Task: estimate the PBEsol on r²SCAN geometries result for Pd on C's site in WC (P-6m2) (rich limits set by the pure elements or spontaneous vacancies, ignoring other compounds) (remark: not checked against measurements).
Answer: defect formation energy of dissolved Pd, W-rich chemical potentials, bulk Pd reference 7.44 eV and defect formation energy of dissolved Pd, C-rich chemical potentials, bulk Pd reference 7.93 eV

Q: What does HSE06 give for a defect pair of an O vacancy and substitutional Nb on the Zr site in baddeleyite (ZrO$_2$) (charge 0, spin 1/2, on the O site with 4 Zr at a mean 2.21 Å, about C1 symmetry, nucleus: Zr with 7 O at 2.05 to 2.27 Å, 3.57 Å from the atom with the most spin) (remark: hardly checked against measurements for such a metal; the isotropic part is numerically unsure by about 3 MHz; the isotropic part lacks core polarization)?
A: The ⁹¹Zr isotropic hyperfine coupling constant is -5.15 MHz.

Task: estimate the harmonic transition-state theory on RPBE//rev-vdW-DF2 result for the surface reaction SiH$_3$Cl* → SiH$_3$* + Cl* on the silicon-terminated (111) face of C54-phase TiSi$_2$ at an initial N(CH$_3$)$_2$ coverage of 3.7 per nm² (supercell area of 1.36 nm²) (remark: the layer rearranges into a higher form than its reference, and a lower one may exist).
Answer: lg(k$_{rev}$/s⁻¹) at 300 °C, site-normalised, unit coverages 5.4 and log10(s$_r$) at 300 °C, with s$_r$ the reactive sticking coefficient without blocking by the layer -17.2

Task: estimate the CCSD(T) with measured sublimation enthalpies and rev-vdW-DF2's formation energy of the solid result for the reaction 3/2 [Cu(Me-amd)]2(g) + 4 Al(CH3)3(g) → Cu3Al(s) + 3 Al(Me-amd)(CH3)2(g) + 6 CH3(g) (Me-amd: N,N'-dimethylacetamidinate).
Answer: ΔH$_r$ at 298 K 4.52 eV